DFT results

compound & symmetry & case & method & remark & ⁶⁷Zn A-tensor principal value closest to zero [MHz] & intermediate-magnitude principal value of the ⁶⁷Zn hyperfine tensor [MHz] & ⁶⁷Zn A-tensor principal value (largest by magnitude) [MHz] \\
\hline
ZnO & - & oxygen–zinc divacancy, charge +2, spin 1, about Cs symmetry, nucleus: Zn with 4 O at 1.93 to 2.00 Å, 2.0 Å from the atom with the most spin, mean of 2 alike & HSE06 & the isotropic part lacks core polarization & -8.51 & -9.18 & -11.7 \\
InGaZnO₄ & P2/m & Os substitutional on Ga, Ga and Zn ordered in rows, charge +2, spin 1/2, about Cs symmetry, nucleus: Zn with 4 O at 1.92 to 2.05 Å, 3.26 Å from the atom with the most spin, mean of 2 alike & HSE06 & the isotropic part lacks core polarization & 5.76 & 6.12 & 7.11 \\